First-principles data

Within vdW-DF, a two-dimensional (2D) nanosheet of MoVS₄ (uniaxial strain ε_yy = +1%, y in-plane and ⊥ shortest lattice vector) is found to have a work function Φ of 6.13 eV.